{"formula": "the reaction Ru(EtCp)(dmpd)* + O* → Ru(CH3C(CH2)CC(CH2)CH3)(EtCp)* + OH* on Ru(10-11)", "case": "dmpd: 2,4-dimethylpentadienyl", "xc": "rev-vdW-DF2", "remark": "this method puts whole depositions too far uphill", "ΔE_rxn (species adsorbed separately) [eV]": -2.50}
{"formula": "the reaction SiH4* → SiH3* + H* on Mo(111)", "xc": "rev-vdW-DF2", "remark": "not checked against measurements", "ΔE_rxn (species adsorbed separately) [eV]": -1.81}
{"formula": "α-cristobalite SiO2(101) with 4.9 single silanols per nm²", "case": "etch step (*O)2SnF2 + HF(g) + H2O(g) → (*O)SnF3···*OH + H2O(g) (HF adding across the Sn-O back bond, with H2O as the proton's relay; once the site has reacted with 1 HF; Sn in place of the reacting Si atom; the site also has a dative bond to *OH), 1.63 nm² cell", "xc": "HSE06-D3(BJ)//r²SCAN+rVV10", "remark": "not checked against measurements; the product is barely a minimum", "reaction energy before product desorption (relative to isolated reactants) [eV]": -1.15, "desorption energy of the gas-phase product [eV]": 0.45}